DFT results

PBEsol predicts that Al3BNAs2P (Cm) (remark: doubtful: it relaxed to a cell whose proportions differ from the given one's by over 8%) has an energy of mixing ΔE_mix (reference states: Al3BNP3 and Al3BNAs3, both in space group Cm) of -19.31 meV per atom. PBEsol gives Al6B2N2As5P (P1) (remark: doubtful: it relaxed to a cell whose proportions differ from the given one's by over 8%) an energy of mixing ΔE_mix (reference states: Al3BNP3 and Al3BNAs3, both in space group Cm) of -8.280 meV per atom.